Computed values

crystal	case	method	remark	result
Sb_Ti in TiSi$_{2}$(111) (C54 phase, Si-terminated, site depth 1.0 Å)	indexed with a < b < c, Sb off-site after relaxation	r²SCAN+rVV10 on rescaled rev-vdW-DF2 geometries	the same calculation in rev-vdW-DF2 missed its lab check on pure metals; the clean surface is partly reconstructed	substitution energy of Sb for Ti (Sb referenced to gas-phase SbH$_{3}$ minus 3/2 H$_{2}$, Ti to solid Ti) 0.78 eV; segregation energy E$_{seg}$ with respect to the same type of site at a depth of 4.7 Å (negative if this site is favoured) -3.29 eV
Ru in place of one Ta atom 4.6 Å below the Ta(110) surface	-	BEEF-vdW on rescaled rev-vdW-DF2 geometries	the same calculation in rev-vdW-DF2 missed its lab check on pure metals	substitutional formation energy E$_{form}$ (Ru supplied by solid ruthenium, Ta removed to solid tantalum) -1.16 eV
Si in place of one Rh atom in the top plane of the Rh(100) surface	-	RPBE on rescaled rev-vdW-DF2 geometries	the same calculation in rev-vdW-DF2 missed its lab check on pure metals	substitutional formation energy E$_{form}$ (Si supplied by solid silicon, Rh removed to solid rhodium) -1.69 eV; segregation energy E$_{seg}$ with respect to the same type of site at a depth of 3.7 Å (negative if this site is favoured) -0.57 eV
Si substituting for Ti in amorphous Ti$_{38}$B$_{25}$N$_{37}$	site-averaged	PBEsol on r²SCAN geometries	not checked against measurements; a learned potential made the glass	formation energy of the substitutional atom, bulk Si and Ti references 2.86 eV